triclinic RbK3Sn2I12 [P1, triclinic]; DFT-r2SCAN; energy of mixing from K2SnI6 and Rb2SnI6 in the P21/c structure: 1.168 meV/atom